{"compound": "germanium(IV) sulfide (GeS2)", "space_group": "Pc", "system": "Si_Ge defect (site 5 of 6), sublattice concentration 1/12", "method": "GGA-PBEsol", "lattice constant a [Å]": 6.795, "lattice constant b [Å]": 22.44, "lattice constant c [Å]": 6.796, "mean distance from the doped site to its 4 nearest neighbours [Å]": 2.143, "change in volume per atom [%]": -0.459}
{"compound": "Ca2LaFeO6 (calcium lanthanum iron oxide)", "space_group": "R-3", "system": "Co_Fe defect, sublattice concentration 1/4", "method": "r²SCAN", "remark": "not the ground state", "lattice constant a [Å]": 5.828, "lattice constant c [Å]": 13.42, "mean distance from the doped site to its 6 nearest neighbours [Å]": 1.865, "change in volume per atom [%]": -0.163}
{"compound": "Hg2MgSSe2", "space_group": "P1", "method": "HSE", "lattice constant a [Å]": 4.269, "lattice constant b [Å]": 5.990, "lattice constant c [Å]": 7.346, "density [g/cm³]": 6.276, "mean distance to the nearest neighbour [Å]": 2.534, "mean distance from Se to its 4 nearest neighbours [Å]": 2.634}
{"compound": "RhPt3 intermetallic", "space_group": "Pm-3m", "system": "Pd_Pt defect, 8.33% Pd doping", "method": "r²SCAN", "lattice constant a [Å]": 3.904, "mean distance from the doped site to its 12 nearest neighbours [Å]": 2.762, "change in volume per atom [%]": -0.190}
{"compound": "NiAl3", "space_group": "Pnma", "system": "Pb substituting for Al (3-fold site), 1 in 24", "method": "r²SCAN", "lattice constant a [Å]": 6.624, "lattice constant b [Å]": 7.380, "lattice constant c [Å]": 4.813, "mean distance from the doped site to its 3 nearest neighbours [Å]": 2.573, "change in volume per atom [%]": 2.700}
{"compound": "MoTa2Si2C5", "space_group": "P3m1", "system": "Ga_Si defect (site 1 of 2), sublattice concentration 1/8", "method": "r²SCAN", "lattice constant a [Å]": 3.237, "lattice constant c [Å]": 13.71, "mean distance from the doped site to its 4 nearest neighbours [Å]": 2.054, "change in volume per atom [%]": 0.752}
{"compound": "TiNbV intermetallic", "space_group": "P4/nmm", "method": "r²SCAN", "lattice constant a [Å]": 3.200, "lattice constant c [Å]": 9.484}
{"compound": "ordered In0.375Ga0.625Sb", "space_group": "P-4m2", "method": "r²SCAN", "lattice constant a [Å]": 8.898, "lattice constant c [Å]": 6.291}
{"compound": "MgNa4Si2Se6", "space_group": "C2", "system": "Sb_Si defect, sublattice concentration 1/4", "method": "r²SCAN", "lattice constant a [Å]": 7.683, "lattice constant b [Å]": 12.14, "lattice constant c [Å]": 7.093, "mean distance from the doped site to its 4 nearest neighbours [Å]": 2.628, "change in volume per atom [%]": 3.341}
{"compound": "Rb2NiF4 (rubidium nickel fluoride)", "space_group": "I4/mmm", "method": "GGA-PBEsol", "lattice constant a [Å]": 4.061, "lattice constant c [Å]": 13.60, "observed": "a = 4.087, c = 13.71 Å (tetragonal, X-ray powder diffraction)"}
{"compound": "Ruddlesden-Popper barium orthostannate", "system": "Pd_Sn defect, sublattice concentration 1/5", "method": "HSE", "lattice constant a [Å]": 4.131, "lattice constant c [Å]": 13.23, "mean distance from the doped site to its 6 nearest neighbours [Å]": 2.024, "change in volume per atom [%]": -1.259}
{"compound": "Pd5InSe (palladium indium selenide)", "space_group": "P4/mmm", "system": "Sn_In defect, sublattice concentration 1/4", "method": "r²SCAN", "lattice constant a [Å]": 4.047, "lattice constant c [Å]": 7.087, "mean distance from the doped site to its 12 nearest neighbours [Å]": 2.830, "change in volume per atom [%]": 0.251}
{"compound": "Fe4PtNi intermetallic", "space_group": "P2/m", "method": "GGA-PBEsol", "lattice constant a [Å]": 3.546, "lattice constant b [Å]": 3.573, "lattice constant c [Å]": 5.889, "density [g/cm³]": 11.13, "mean distance to the nearest neighbour [Å]": 2.517, "mean distance from Ni to its 12 nearest neighbours [Å]": 2.564}
{"compound": "Rh5Ni intermetallic", "space_group": "P4/mmm", "method": "r²SCAN", "lattice constant a [Å]": 2.681, "lattice constant c [Å]": 11.03, "density [g/cm³]": 12.01, "mean distance to the nearest neighbour [Å]": 2.618, "shortest distance between two atoms [Å]": 2.555}
{"compound": "TaSn2 intermetallic", "space_group": "P6_222", "method": "r²SCAN", "lattice constant a [Å]": 5.367, "lattice constant c [Å]": 7.414, "density [g/cm³]": 11.27, "mean distance to the nearest neighbour [Å]": 2.915, "shortest distance between two atoms [Å]": 2.915}
{"compound": "PdAg3 intermetallic", "space_group": "Pmmn", "method": "r²SCAN", "lattice constant a [Å]": 4.702, "lattice constant b [Å]": 5.760, "lattice constant c [Å]": 4.910, "density [g/cm³]": 10.74, "mean distance to the nearest neighbour [Å]": 2.830, "shortest distance between two atoms [Å]": 2.825}
{"compound": "La2MnPd3Sb4 (lanthanum manganese palladium antimonide)", "space_group": "C222", "system": "Ge_Sb defect (site 2 of 3), sublattice concentration 1/12", "method": "GGA-PBEsol", "remark": "not the ground state", "lattice constant a [Å]": 6.422, "lattice constant b [Å]": 6.439, "lattice constant c [Å]": 10.65, "mean distance from the doped site to its 4 nearest neighbours [Å]": 2.546, "change in volume per atom [%]": -1.332}
{"compound": "MgIrP", "space_group": "P21/c", "method": "r²SCAN", "lattice constant a [Å]": 5.337, "lattice constant b [Å]": 5.175, "lattice constant c [Å]": 7.510, "β of the conventional cell [°]": 116.4}
{"compound": "TaRu3Al2 intermetallic", "space_group": "P4/mmm", "system": "Hf_Ta defect, sublattice concentration 1/4", "method": "r²SCAN", "lattice constant a [Å]": 3.077, "lattice constant c [Å]": 9.032, "mean distance from the doped site to its 8 nearest neighbours [Å]": 2.695, "change in volume per atom [%]": 0.555}
{"compound": "CaAu2In2 intermetallic", "system": "(100) surface slab, around 9 Å in thickness, indices relative to the ordered structure's axes", "method": "GGA-PBEsol", "lattice constant a [Å]": 4.311, "lattice constant b [Å]": 12.47, "mean distance to the nearest neighbour [Å]": 2.799, "height between the outermost atoms [Å]": 7.006}
{"compound": "SnPbSSe", "space_group": "Cm", "method": "HSE", "lattice constant a [Å]": 7.345, "lattice constant b [Å]": 12.68, "lattice constant c [Å]": 7.457, "density [g/cm³]": 6.612, "mean distance to the nearest neighbour [Å]": 2.822, "β of the conventional cell [°]": 108.6}
{"compound": "Fe4Co2Pt5Ni5 intermetallic", "space_group": "Amm2", "system": "Ga_Pt defect (next to 2 Co, 4 Fe, 2 Ni and 4 Pt), sublattice concentration 1/10", "method": "r²SCAN", "lattice constant a [Å]": 3.700, "lattice constant b [Å]": 7.462, "lattice constant c [Å]": 14.55, "mean distance from the doped site to its 12 nearest neighbours [Å]": 2.646, "change in volume per atom [%]": -0.473}
{"compound": "Hg2Cd4Se3Te3", "space_group": "P3m1", "system": "Sb_Hg defect (next to 1 Se and 3 Te), sublattice concentration 1/6", "method": "r²SCAN", "lattice constant a [Å]": 4.489, "lattice constant c [Å]": 22.42, "mean distance from the doped site to its 4 nearest neighbours [Å]": 2.938, "change in volume per atom [%]": 1.770}
{"compound": "Ba2ScTiO6 (barium scandium titanium oxide)", "space_group": "Fm-3m", "method": "r²SCAN", "lattice constant a [Å]": 8.170}
{"compound": "SrTiSn3 intermetallic", "space_group": "P6_3/mmc", "system": "Nb_Ti defect, sublattice concentration 1/6", "method": "r²SCAN", "lattice constant a [Å]": 6.963, "lattice constant c [Å]": 6.321, "mean distance from the doped site to its 8 nearest neighbours [Å]": 2.906, "change in volume per atom [%]": 0.117}
{"compound": "ZrSbSe", "space_group": "C2/m", "system": "Mo_Sb defect, sublattice concentration 1/10", "method": "r²SCAN", "lattice constant a [Å]": 6.720, "lattice constant b [Å]": 13.48, "lattice constant c [Å]": 3.673, "mean distance from the doped site to its 6 nearest neighbours [Å]": 2.884, "change in volume per atom [%]": -1.530}
{"compound": "AlIn3As3P", "space_group": "P4/mmm", "method": "r²SCAN", "lattice constant a [Å]": 3.926, "lattice constant c [Å]": 11.08, "density [g/cm³]": 6.098, "mean distance to the nearest neighbour [Å]": 2.678, "mean distance from Al to its 6 nearest neighbours [Å]": 2.709}
{"compound": "KCuHfS3", "space_group": "Cmcm", "system": "Sb substituting for Hf, 1 in 6", "method": "r²SCAN", "lattice constant a [Å]": 3.751, "lattice constant b [Å]": 14.10, "lattice constant c [Å]": 9.831, "mean distance from the doped site to its 6 nearest neighbours [Å]": 2.660, "change in volume per atom [%]": 1.490}
{"compound": "Ti3ZnN", "space_group": "Pm-3m", "method": "r²SCAN", "lattice constant a [Å]": 4.086}
{"compound": "nickel monoxide (NiO)", "space_group": "Fm-3m", "system": "Br_O defect, sublattice concentration 1/16", "method": "r²SCAN", "remark": "not the ground state", "lattice constant a [Å]": 4.263, "mean distance from the doped site to its 6 nearest neighbours [Å]": 2.317, "change in volume per atom [%]": 5.441}
{"compound": "2H-tantalum(IV) sulfide", "system": "C_S defect, sublattice concentration 1/16", "method": "r2SCAN+D3(BJ)", "lattice constant a [Å]": 3.334, "lattice constant c [Å]": 12.04, "mean distance from the doped site to its 3 nearest neighbours [Å]": 2.019, "change in volume per atom [%]": 0.339}
{"compound": "CaNb6Sn6 intermetallic", "space_group": "P6/mmm", "system": "Ga_Sn defect (site 1 of 3), sublattice concentration 1/12", "method": "r²SCAN", "lattice constant a [Å]": 5.778, "lattice constant c [Å]": 9.676, "mean distance from the doped site to its 6 nearest neighbours [Å]": 2.889, "change in volume per atom [%]": -0.851}